Computed values

r2SCAN+U+rVV10 gives Ni2MnF6 (P4_2/mnm) a ΔEf of -2.51 eV per atom.

r2SCAN+rVV10 gives Ta4W4NiSe (P4/nmm) a ΔEf of -0.22 eV per atom.